First-principles data

| Crystal | Space group | System | Method | Remark | Result |
|---|---|---|---|---|---|
| an isolated pair of neutral Li and Mo atoms | - | lowest electronic state found, spin-unrestricted | scalar-relativistic r2SCAN | - | number of spin-up minus spin-down electrons with the atoms 1.4 Å apart 3; number of spin-up minus spin-down electrons with the atoms 1.5 Å apart 5; number of spin-up minus spin-down electrons with the atoms 1.6 Å apart 5; number of spin-up minus spin-down electrons with the atoms 1.8 Å apart 5; number of spin-up minus spin-down electrons with the atoms 2 Å apart 5; number of spin-up minus spin-down electrons with the atoms 2.2 Å apart 5 |
| reaction acac* → CH3C(O)CHC(CH2)O* + H* on Si-terminated MnP-type RhSi(011) (axes b < a < c) | - | acac: acetylacetonate | harmonic transition-state theory on RPBE//rev-vdW-DF2 | - | log10 of the rate constant of the forward reaction in s⁻¹ at 200 °C 9.7; log10 of the rate constant of the forward reaction in s⁻¹ at 300 °C 10.4; log10 of the rate constant of the forward reaction in s⁻¹ at 400 °C 10.9; base-10 logarithm of the per-site reverse rate constant in s⁻¹ at 300 °C and unit coverages 6.4 |
| gaseous GaF(NH2) | - | name: amidofluorogallium | ωB97M-V//ωB97X-D3(BJ) | - | weight of Ga-centered 4s orbitals in the relaxed anion's excess-electron orbital 47 %; weight of Ga-centered 4p orbitals in the relaxed anion's excess-electron orbital 20 %; weight of N-centered 2p orbitals in the relaxed anion's excess-electron orbital 13 %; weight of F-centered 2p orbitals in the relaxed anion's excess-electron orbital 7 %; residual weight of the relaxed anion's extra-electron orbital after projecting out the occupied free-atom shells 6 %; rms radius of the anion orbital holding the extra electron after geometry relaxation 1.9 Å |
| CH3O* → HCHO* + H* on the Mo/N-terminated β-Mo2N(001) surface | - | - | r2SCAN+rVV10//rev-vdW-DF2 | the same calculation in rev-vdW-DF2 missed its lab check | forward barrier E_a,fwd, referenced to the adsorbed reactant 0.79 eV |
| second transition state in the aqueous cleavage of the Ge-Ge bond of GeH(GeH3)F-GeH3 (a cluster model of germanium) by water | - | 3 further explicit waters, in pure water, associative path; at this point: Ge-Ge breaks and H transfer | ωB97M-V/SMD//B3LYP-D4 | - | WBI(Ge–Ge_leaving) 0.14; intrinsic atomic orbital partial charge on the central germanium atom 1.03 e; IAO atomic charge on the departing Ge atom -0.35 e |
| gaseous InCl3(NMe3) | - | name: trichloro(trimethylamine)indium | ωB97M-V//ωB97X-D3(BJ) | - | weight of In-centered 5s orbitals in the relaxed anion's excess-electron orbital 44 %; weight of Cl-centered 3p orbitals in the relaxed anion's excess-electron orbital 34 %; weight of In-centered 5p orbitals in the relaxed anion's excess-electron orbital 14 %; rms radius of the anion orbital holding the extra electron after geometry relaxation 2.3 Å |
| 4H-SiC | P63mc | interstitial C, net spin 1 μB at charge -1 and 0 μB at charge -2 | HISS | this method missed its lab check | trap level E_t − E_v (-1/-2) 3.14 eV; trap depth E_c − E_t (-1/-2) 0.54 eV |
| gaseous FeI(CO) | - | name: carbonyliodoiron | CCSD(T)//ωB97X-D3(BJ) | not checked against measurements; probably a little low, as the bonds to iodine come out too short | electron affinity (vertical) 1.45 eV; VDE of the anion 1.80 eV |